DFT results

Calculations on Lu2Ge2O5 (P-3m1) with SCAN0 yield a calculated band gap of 2.12 eV.
Calculations on Au2TlInS4 (P2221) with DFT-PBEsol yield a calculated band gap of 0.00 eV.
With DFT-HSE06, we obtain for Hf5AlC2 (P-6m2) a calculated band gap of 0.00 eV.
With WC, we obtain for Ti6AlInN2 (P4/mmm) (cell parameters taken from Ti6TlInN2) a calculated band gap of 0.00 eV.
Calculations on Y2SO6 (I-42m) with GW (G₀W₀@r²SCAN) yield a calculated band gap of 7.56 eV.
With rVV10, we obtain for CrPd8 (I4/mmm) (AFM, alternating (110) planes) a calculated band gap of 0.00 eV.
Calculations on KRhSe2 (R-3m) (uniaxially strained by -1% along [0001]) with mBJ yield a calculated band gap of 1.53 eV.
With LMBJ, we obtain for PbSiO3 (Pmmn) a calculated band gap of 4.61 eV.
Calculations on Cu2CdSnS2Se2 (Pc) with optB88-vdW yield a calculated band gap of 0.00 eV.
With DFT-HSE06, we obtain for Sc3InGaN5 (Imm2) ((001) in-plane biaxial strain of -3%) a calculated band gap of 1.85 eV.
Calculations on Ba2CdBi2 (Cmc21) with GLLB-SC yield a calculated band gap of 0.31 eV.
Calculations on CoCu (Amm2) with DFT-r2SCAN yield a calculated band gap of 0.00 eV.
Calculations on Zr4Mo4SiGe3 (Pm) with vdW-DF2 yield a calculated band gap of 0.00 eV.
Calculations on AlInSi2O6 (P312) with rev-vdW-DF2 (remark: doubtful: the gap is so narrow that the bands may be crossed or inverted) yield a calculated band gap of 0.07 eV.
With BEEF-vdW, we obtain for Mn3Co4Al (Cmmm) (ordering with Cmmm symmetry, 42% of pairs unlike) a calculated band gap of 0.00 eV.
Calculations on TiNb9 (P4/mmm) with MS-B86bl yield a calculated band gap of 0.00 eV.